Calculations on LaCd4 (I4/mmm) (+1.8% shear strain between [100] and [001]) with r²SCAN yield a density of states within about 0.2 eV of the Fermi level of 0.705 states/eV per atom, an energy relative to the unstrained cell of 0.642 meV/atom and a shear stress of 0.437 GPa.
Calculations on WTa2 (I4/mmm) (on the lattice of WMo2) with r²SCAN yield a density of states within about 0.2 eV of the Fermi level of 0.823 states/eV per atom and a mean Fermi velocity of 6.054 10⁵ m/s.
With TPSS, we obtain for TiWSi4 (Amm2) a density of states within about 0.2 eV of the Fermi level of 0.558 states/eV per atom.
Calculations on Pb2BiTaO6 (No. 123) with GGA-PBEsol yield a density of states within about 0.2 eV of the Fermi level of 0.195 states/eV per atom.
Calculations on Hf5CN4 (No. 166) ((0001) plane strained biaxially by +3%) with GGA-PBE yield a density of states within about 0.2 eV of the Fermi level of 0.306 states/eV per atom and a mean in-plane stress, positive in tension of 13.73 GPa.
With GGA-PBEsol, we obtain for PtPd2NiSi2 (No. 115) ((100) plane strained biaxially by +0.75%) a density of states within about 0.2 eV of the Fermi level of 0.530 states/eV per atom, an energy relative to the unstrained cell of 1.241 meV/atom and a mean in-plane stress, positive in tension of 1.660 GPa.
With LDA, we obtain for A15 Mo3Ga (No. 223) (under 3 GPa) a density of states within about 0.2 eV of the Fermi level of 0.432 states/eV per atom.
Calculations on Co2AlPb2 (No. 164) with GGA-PBE yield a density of states within about 0.2 eV of the Fermi level of 0.970 states/eV per atom.
With GGA-PBE, we obtain for TiTaO4 (P-4m2) (on the lattice of ScTaO4) a density of states within about 0.2 eV of the Fermi level of 0.700 states/eV per atom, a spin polarisation near the Fermi level of 84.52 % and a largest spin moment on one atom of 0.687 μB.
Calculations on GaVCGe (P3m1) with GGA-PBEsol yield a density of states within about 0.2 eV of the Fermi level of 0.627 states/eV per atom, a spin polarisation near the Fermi level of -17.11 % and a largest spin moment on one atom of 1.477 μB.
Calculations on selenium (Se) (No. 51) (ε_biax = +3% in the (001) plane, all other strains zero) with LDA yield a density of states within about 0.2 eV of the Fermi level of 0.527 states/eV per atom and a mean Fermi velocity of 8.978 10⁵ m/s.
With GGA-PBE, we obtain for WCo7 (No. 25) (at the lattice parameters of FeCo7) a density of states within about 0.2 eV of the Fermi level of 1.073 states/eV per atom, a spin polarisation near the Fermi level of -28.91 % and a largest spin moment on one atom of 1.569 μB.
With GGA-PBEsol, we obtain for Ti3SeS2 (Cm) (+1.6% uniaxial strain along [100]) (remark: doubtful) a density of states within about 0.2 eV of the Fermi level of 0.187 states/eV per atom.
With GGA-PBE, we obtain for a nanosheet of PbTl2GeTe2 (remark: doubtful) a density of states within about 0.2 eV of the Fermi level of 0.049 states/eV per atom.
Calculations on Y2FeAlO6 (No. 225) with LAK yield a density of states within about 0.2 eV of the Fermi level of 0.425 states/eV per atom, a spin polarisation near the Fermi level of -100 % and a largest spin moment on one atom of 0.884 μB.
With GGA-PBEsol, we obtain for Ca2FeMoBi4 (P-4m2) (at 6 GPa) a density of states within about 0.2 eV of the Fermi level of 0.619 states/eV per atom, a spin polarisation near the Fermi level of -17.01 % and a largest spin moment on one atom of 2.320 μB.
With GGA-PBE, we obtain for Ag5NiSn2 (No. 25) (sheared by +6.75% between the [001] and [010] axes) a density of states within about 0.2 eV of the Fermi level of 0.355 states/eV per atom.
With rev-vdW-DF2, we obtain for tetratin triphosphide (Sn4P3) (No. 166) ([11-20] axis strained uniaxially by +1.5%) a density of states within about 0.2 eV of the Fermi level of 0.320 states/eV per atom, an energy relative to the unstrained cell of 1.485 meV/atom and a uniaxial stress, positive in tension of 1.218 GPa.
Calculations on CoPtPdRu (No. 47) with GGA-PBEsol yield a density of states within about 0.2 eV of the Fermi level of 1.527 states/eV per atom, a mean Fermi velocity of 2.971 10⁵ m/s, a spin polarisation near the Fermi level of -13.82 % and a largest spin moment on one atom of 1.818 μB.
With rev-vdW-DF2, we obtain for NbWS2Se2 (P-6m2) (+2% biaxial strain in the (0001) plane) a density of states within about 0.2 eV of the Fermi level of 0.456 states/eV per atom.
With vdW-DF-cx, we obtain for Fe2Co3Ni3 (No. 115) a density of states within about 0.2 eV of the Fermi level of 0.755 states/eV per atom, a spin polarisation near the Fermi level of -53.36 % and a largest spin moment on one atom of 2.666 μB.
Calculations on RuAuGe2 (No. 31) with GGA-PBE yield a density of states within about 0.2 eV of the Fermi level of 0.353 states/eV per atom.
With GGA-PBEsol, we obtain for B2 AuMg a density of states within about 0.2 eV of the Fermi level of 0.280 states/eV per atom and a mean Fermi velocity of 12.96 10⁵ m/s.
With GGA-PBEsol, we obtain for FeRhPdSn (No. 216) (under 15 GPa) a density of states within about 0.2 eV of the Fermi level of 0.975 states/eV per atom, a mean Fermi velocity of 2.660 10⁵ m/s, a spin polarisation near the Fermi level of -51.15 % and a largest spin moment on one atom of 2.836 μB.
Calculations on HgAl5 (No. 187) with r²SCAN yield a density of states within about 0.2 eV of the Fermi level of 0.388 states/eV per atom.
With LDA, we obtain for Ti2HgN2 (P4mm) a density of states within about 0.2 eV of the Fermi level of 0.442 states/eV per atom.
With r²SCAN, we obtain for PdAuSn8 (No. 21) (ε_biax = -2.25% in the (001) plane, all other strains zero) a density of states within about 0.2 eV of the Fermi level of 0.334 states/eV per atom and a mean in-plane stress, positive in tension of -3.874 GPa.
With GGA-PBEsol, we obtain for FeCo2NiB4 (No. 6) (remark: doubtful) a density of states within about 0.2 eV of the Fermi level of 0.244 states/eV per atom.
Calculations on CuAgB2C2 (P-3m1) with LDA yield a density of states within about 0.2 eV of the Fermi level of 0.174 states/eV per atom.
With optB88-vdW, we obtain for TiSeTe (No. 187) (at the lattice parameters of MoSeTe) a density of states within about 0.2 eV of the Fermi level of 0.643 states/eV per atom.
With LAK, we obtain for SnZn3S4 (No. 123) a density of states within about 0.2 eV of the Fermi level of 0.125 states/eV per atom.
With LDA, we obtain for Li4BaMgSi2 (No. 25) ((100) plane strained biaxially by -2.4%) (remark: doubtful: the average over energy may be far from the value at the Fermi level itself, and can even change the other way) a density of states within about 0.2 eV of the Fermi level of 0.173 states/eV per atom.